DFT results

Rh(111) (clean surface), surface Rh atom (bonded to 9 Rh, and to 2 C of the adsorbate; 0.1 Å above the adsorbate-free surface's top heavy atom; one of 2 alike) beside intact adsorbed pyridine, surface coverage 1.01 nm⁻² / RPBE ΔSCF on r2SCAN+rVV10 geometries (remark: its lab check passed, but had no case like this) / core-level Rh 3d5/2 binding energy (from the Fermi level, calibrated to one measured line) 307.11 eV / core-level Rh 3d5/2 binding-energy shift (relative to the substrate's own line) -0.11 eV